DFT results

We ran HSE06 ΔSCF on an O atom (bonded to 1 H at 1.00 Å and 1 Si at 1.59 Å with an angle of 117°; 3.3 Å from the defect's centre; 4.0 Å into the amorphous SiO2 from the interface) at a Si dangling bond (backed by three O) with added S (charge -1; 2.9 Å into the amorphous SiO2 from the interface) in a stack of SiO<sub>2</sub> on (001)-oriented Si (remark: atoms' shifts narrowly missed their lab check; one small model of the interface) and found that its O 1s CLS vs. the same atom with the defect absent is -1.69 eV.

We ran HSE06 ΔSCF on r2SCAN+rVV10 geometries on an O atom (in C7H12NOZr; bonded to H and Zr) of the adsorbed product of the step O-Zr(C5H5)(NMe2)2* + H2O → O-Zr(C5H5)(NMe2)(OH)* + HNMe2 (earlier: ZrCp(NMe2)3 binds at O-H and loses NMe2 as HNMe2) on amorphous InGaZnO<sub>4</sub> with 6.9 OH groups/nm² (coverage = 0.86/nm2) (remark: not checked against measurements; one small patch, and a learned potential made the glass; the surface is metastable, as it has a lower form; the product may have lower forms) and found that its O 1s core-level shift with respect to O bound to 2 H atoms in gaseous H<sub>2</sub>O is -4.21 eV.

When the Si<sub>Hf</sub>–Cu<sub>i</sub> center in monoclinic HfO<sub>2</sub> (charge +1, atom: O with 1 Si at 1.89 Å, 1 Cu at 2.05 Å and 2 Hf at 2.19 to 2.39 Å, 1.9 Å from the defect) is calculated with HSE06 ΔSCF on r2SCAN geometries (remark: such values missed their lab check), the O 1s core-level shift relative to the same site in the perfect crystal is 0.56 eV and the O 1s BE shift referenced to the mean over O sites in the pristine host is 0.30 eV.

When Au<sub>Ga</sub> in β-Ga<sub>2</sub>O<sub>3</sub> (charge -2, on the Ga site with 6 O at 1.94 to 2.07 Å, atom: O with 2 Ga at 1.79 Å, 2.0 Å from the defect) is calculated with HSE06 ΔSCF on r2SCAN geometries (remark: such values missed their lab check), the O 1s core-level shift relative to the same site in the perfect crystal is -1.84 eV and the O 1s BE shift referenced to the mean over O sites in the pristine host is -1.72 eV.

When an O atom (neighbours Zn at 1.95 Å (which has 4 O), Zn at 1.97 Å (4 O), In at 2.17 Å (5 O), In at 2.48 Å (6 O)) in amorphous In-Zn-O with In:Zn = 1:2 (undefected host, quenched structure no. 6) is calculated with HSE06 ΔSCF on r2SCAN geometries (remark: not checked against measurements; a learned potential made the glass), the O 1s XPS binding energy shift vs. the mean over O atoms in the defect-free film is -0.31 eV.

We ran HSE06 ΔSCF on r2SCAN geometries on an O atom (of a hydroxyl; neighbours In at 2.27 Å (which has 5 O), In at 2.30 Å (4 O), In at 2.31 Å (5 O); H at 0.985 Å; 0.99 Å from the defect) at an O vacancy holding two H (charge +2; as one H on metal and a hydroxyl; the missing O was bonded to 3 In; nearest metals In at 2.2 Å, In at 2.3 Å, In at 2.4 Å, In at 3.2 Å and In at 3.2 Å) in amorphous In2O3 (remark: a learned potential made the glass; without the cell's charged background, about 0.2 eV higher per unit of positive charge) and found that its O 1s XPS binding energy shift vs. the mean over O atoms in the defect-free film is 1.57 eV.

When an O atom (of a hydroxyl; neighbours Zn at 1.89 Å (which has 4 O), Zn at 1.89 Å (4 O); H at 0.992 Å; 0.99 Å from the defect) at interstitial H (charge +1; as a hydroxyl; nearest metals Zn at 2.3 Å, Ga at 2.4 Å, Zn at 2.5 Å, Ga at 2.7 Å and Ga at 3.2 Å) in amorphous Ga-Zn-O with Ga:Zn = 2:1 is calculated with LAK ΔSCF on r2SCAN geometries (remark: a learned potential made the glass; includes a lasting rearrangement of the glass; without the cell's charged background, about 0.2 eV higher per unit of positive charge), the O 1s XPS binding energy shift vs. the mean over O atoms in the defect-free film is 0.82 eV.

When an O atom (neighbours Ga at 1.87 Å (which has 4 O), In at 2.19 Å (5 O), In at 2.26 Å (3 O), In at 2.29 Å (6 O); 2.47 Å from the defect) at an O vacancy with one H 2.7 Å away (charge -1; as H on metal; the missing O was bonded to 2 In and 1 Ga; the metals nearest to the vacant site are In at 1.5 Å, Ga at 1.7 Å, In at 2.9 Å, Zn at 3.2 Å and In at 3.3 Å) in amorphous In-Ga-Zn oxide (In:Ga:Zn = 3:1:1) is calculated with HSE06 ΔSCF on r2SCAN geometries (remark: not checked against measurements; a learned potential made the glass; metals trap two of the electrons, and in HSE06 such forms are almost never as stable as charge +1; includes a lasting rearrangement of the glass; without the cell's charged background, about 0.2 eV higher per unit of positive charge), the O 1s XPS binding energy shift vs. the mean over O atoms in the defect-free film is 0.61 eV.

We ran HSE06 ΔSCF on r2SCAN+rVV10 geometries on an O atom (in C2H3O2; bonded to C, and to 2 Y of the surface) of reacted acetic acid (split into C2H3O2 (on Y) and H (on O)) on hydroxylated cubic bixbyite Y<sub>2</sub>O<sub>3</sub>(111) (3.1 bridging OH/nm²) (coverage = 0.52/nm2) (remark: not checked against measurements; other products may be lower) and found that its O 1s core-electron binding energy shift (ΔCEBE) relative to O bound to C in an isolated AcOH molecule is -2.37 eV.

When an O atom (neighbours Ga at 1.89 Å (which has 3 O), Ga at 1.89 Å (5 O), Zn at 1.96 Å (4 O); 3.18 Å from the defect) at an O vacancy (charge 0; the missing O was bonded to 2 Ga and 1 Zn; nearest metals Zn at 1.5 Å, Ga at 1.9 Å, Ga at 2.4 Å, Ga at 2.9 Å and Zn at 3.2 Å) in amorphous Ga-Zn oxide (Ga:Zn = 1:2) is calculated with HSE06 ΔSCF on r2SCAN geometries (remark: not checked against measurements; a learned potential made the glass; includes a lasting rearrangement of the glass), the O 1s XPS binding energy shift vs. the mean over O atoms in the defect-free film is -0.70 eV.

We ran HSE06 ΔSCF on r2SCAN geometries on an O atom (neighbours Ga at 1.95 Å (which has 5 O), In at 2.18 Å (6 O), In at 2.18 Å (6 O), In at 2.32 Å (5 O)) in a-In–Ga–Zn–O with cation ratio In:Ga:Zn = 2:3:1 (undefected host, quenched structure no. 4) (remark: not checked against measurements; a learned potential made the glass) and found that its O 1s XPS binding energy shift vs. the mean over O atoms in the defect-free film is -0.52 eV.

When an added O atom (bonded to 2 Si at 1.60 to 1.62 Å with an angle of 125°; 0.7 Å into the amorphous SiO2 from the interface) at a Si dangling bond (backed by two N and one O) with added O (charge -1; 0.1 Å into the amorphous Si3N4 from the interface) in a stack of SiO<sub>2</sub> over Si<sub>3</sub>N<sub>4</sub> is calculated with r2SCAN ΔSCF on HSE06 geometries (remark: atoms' shifts narrowly missed their lab check; one small model of the interface; a lower structure may be missing), the O 1s BE shift (reference: mean peak position inside the amorphous SiO<sub>2</sub>, defect absent) is -0.84 eV.

When the Ca<sub>Zr</sub>–Ti<sub>Zr</sub> center in monoclinic O<sub>2</sub>Zr (charge -2, atom: O with 1 Ti at 1.79 Å, 1 Zr at 2.16 Å and 1 Ca at 2.31 Å, 1.8 Å from the defect) is calculated with r2SCAN ΔSCF (remark: such values missed their lab check), the O 1s core-level shift relative to the same site in the perfect crystal is -0.40 eV, the O 1s BE shift referenced to the mean over O sites in the pristine host is -0.62 eV, the O 1s BE shift due to initial-state effects, relative to the same lattice site in the pristine bulk is -0.19 eV and the final-state relaxation contribution to the O 1s BE shift from the perfect-lattice value at the same site is -0.21 eV.

When an O atom (bonded to 2 Si at 1.62 to 1.63 Å with an angle of 122°; 5.1 Å from the defect's centre; 4.5 Å into the amorphous Si4O5N2 from the other interface) at an O vacancy with added 2 F (charge 0; 1.5 Å into the amorphous Si4O5N2 from the interface) in a stack of Si<sub>4</sub>O<sub>5</sub>N<sub>2</sub> on (001)-oriented Si is calculated with PBEsol ΔSCF on HSE06 geometries (remark: atoms' shifts narrowly missed their lab check; one small model of the interface), the O 1s CLS vs. the same atom with the defect absent is -0.18 eV, the initial-state component of the O 1s CLS vs. the same atom in the defect-free cell is -0.19 eV and the final-state contribution to the O 1s core-level shift relative to the same atom without the defect is 0.01 eV.

When an O atom (in C7H9O3Ru; bonded to 2 O) of the adsorbed product of the step O-Ru(EtCp)* + O3 → O-Ru(EtCpO3)* (earlier: Ru(EtCp)(dmpd) binds at O-H and loses dmpd as Hdmpd; dmpd = 2,4-dimethylpentadienyl) on α-cristobalite SiO<sub>2</sub>(101) with 4.9 Q³ silanols/nm² (coverage = 0.61/nm2) is calculated with r2SCAN ΔSCF on r2SCAN+rVV10 geometries (remark: not checked against measurements; the product may have lower forms; less sure, as electrons probably drifted into a level that the hole pulls down), the O 1s chemical shift relative to O with 2 O neighbors in gas-phase O<sub>3</sub> is -7.12 eV and the final-state effect on the O 1s binding-energy shift with respect to O bonded to 2 O in gaseous O<sub>3</sub> is -2.38 eV.

We ran HSE06 ΔSCF on r2SCAN geometries on an O atom (neighbours In at 2.05 Å (which has 4 O), In at 2.16 Å (5 O), In at 2.31 Å (6 O), In at 2.35 Å (6 O); 2.18 Å from the defect) at an O vacancy (charge +2; the missing O was bonded to 3 In and 1 Ga; nearest metals In at 2.4 Å, In at 2.4 Å, Ga at 2.5 Å, In at 2.6 Å and Ga at 3.1 Å) in amorphous In-Ga-O with In:Ga = 1:1 (remark: not checked against measurements; a learned potential made the glass; includes a lasting rearrangement of the glass; without the cell's charged background, about 0.2 eV higher per unit of positive charge) and found that its O 1s XPS binding energy shift vs. the mean over O atoms in the defect-free film is 0.06 eV.

We ran HSE06 ΔSCF on an O atom (bonded to 1 H at 0.96 Å, 1 Si at 1.68 Å and 1 Hf at 2.24 Å; bonded to the added H; 1.6 Å into the amorphous SiO2 from the interface) at interstitial H (charge +1; 2.0 Å into the amorphous SiO2 from the interface) in a stack of amorphous Hf<sub>0.5</sub>Zr<sub>0.5</sub>O<sub>2</sub>/amorphous SiO<sub>2</sub> heterostructure (remark: atoms' shifts narrowly missed their lab check; one small model of the interface; not converged with the cell's size) and found that its O 1s CLS vs. the same atom with the defect absent is 3.62 eV.

We ran r2SCAN ΔSCF on an O atom (neighbours Ga at 1.82 Å (which has 4 O), In at 2.08 Å (5 O), In at 2.11 Å (4 O); 2.57 Å from the defect) at an O vacancy (charge 0; the missing O was bonded to 2 In and 1 Ga; nearest metals In at 1.3 Å, In at 1.9 Å, Ga at 2.6 Å, Zn at 3.1 Å and In at 3.9 Å) in a-In–Ga–Zn–O with cation ratio In:Ga:Zn = 4:1:1 (remark: not checked against measurements; a learned potential made the glass) and found that its O 1s XPS binding energy shift vs. the mean over O atoms in the defect-free film is -0.05 eV.

When a surface O atom (bonded to 3 La, and to Si of the adsorbate; 0.5 Å above the adsorbate-free surface's top heavy atom) beside reacted SiH2Cl2 (split into ClH2Si (on La and O) and Cl (on La)) on hexagonal La<sub>2</sub>O<sub>3</sub> with a bare (0001) surface (coverage = 0.83/nm2) is calculated with HSE06 ΔSCF on r2SCAN+rVV10 geometries (remark: its lab check passed, but had no case like this; the substrate's O line converged slowly; other products may be lower; a little less sure, as it converged slowly), the XPS chemical shift of O 1s from the substrate component is 2.43 eV.

We ran r2SCAN ΔSCF on the Ga<sub>Hf</sub>–Ga<sub>Hf</sub> center in ordered Hf<sub>0.5</sub>Zr<sub>0.5</sub>O<sub>2</sub> (Pc) (polar orthorhombic phase, Hf and Zr in alternate (001) planes, charge -2, atom: O with 1 Ga at 1.92 Å and 2 Zr at 2.02 to 2.16 Å, 1.9 Å from the defect) (remark: such values missed their lab check) and found that its O 1s core-level shift relative to the same site in the perfect crystal is -1.02 eV, its O 1s BE shift referenced to the mean over O sites in the pristine host is -0.79 eV, its O 1s BE shift due to initial-state effects, relative to the same lattice site in the pristine bulk is -0.92 eV and its final-state relaxation contribution to the O 1s BE shift from the perfect-lattice value at the same site is -0.10 eV.

When an O atom (neighbours In at 2.06 Å (which has 6 O), In at 2.09 Å (5 O), In at 2.12 Å (6 O), In at 2.36 Å (6 O)) in amorphous In-Ga-O with In:Ga = 2:1 (undefected host, quenched structure no. 4) is calculated with LAK ΔSCF on r2SCAN geometries (remark: not checked against measurements; a learned potential made the glass), the O 1s XPS binding energy shift vs. the mean over O atoms in the defect-free film is -0.12 eV.

We ran HSE06 ΔSCF on r2SCAN geometries on an O atom (neighbours Ga at 1.80 Å (which has 4 O), Zn at 1.89 Å (4 O), Zn at 1.98 Å (4 O)) in amorphous Ga-Zn-O with Ga:Zn = 1:5 (undefected host, quenched structure no. 3) (remark: not checked against measurements; a learned potential made the glass) and found that its O 1s XPS binding energy shift vs. the mean over O atoms in the defect-free film is -0.38 eV.

When an O atom (neighbours Ga at 1.88 Å (which has 4 O), Zn at 1.97 Å (4 O), Zn at 2.04 Å (3 O), In at 2.13 Å (5 O); 2.62 Å from the defect) at an O vacancy holding one H (charge +1; as H on metal; the missing O was bonded to 1 Ga and 3 Zn; nearest metals Zn at 1.8 Å, Zn at 1.8 Å, Zn at 2.7 Å, Zn at 2.9 Å and Ga at 2.9 Å) in a-In–Ga–Zn–O with cation ratio In:Ga:Zn = 1:3:6 is calculated with r2SCAN ΔSCF (remark: not checked against measurements; a learned potential made the glass; includes a lasting rearrangement of the glass; without the cell's charged background, about 0.2 eV higher per unit of positive charge), the O 1s XPS binding energy shift vs. the mean over O atoms in the defect-free film is 0.85 eV.

When an O atom (in C4H10AlO4; bonded to H and O; accepting an H bond from O, donating an H bond to O) of the adsorbed product of the step O-AlMe(OiPr)* + O3 → O-AlMe(OCMe2-OOOH)* (earlier: AlMe2(OiPr) monomer binds at O-H and loses Me as CH4) on (0001)-oriented α-Al<sub>2</sub>O<sub>3</sub> with its surface hydroxylated to 15.3 bridging OH per nm² (coverage = 0.73/nm2) is calculated with HSE06 ΔSCF on r2SCAN+rVV10 geometries (remark: not checked against measurements; the product may have lower forms; less sure, as electrons probably drifted into a level that the hole pulls down), the O 1s binding energy shift relative to O bonded to O in gas-phase O<sub>3</sub> is -4.15 eV.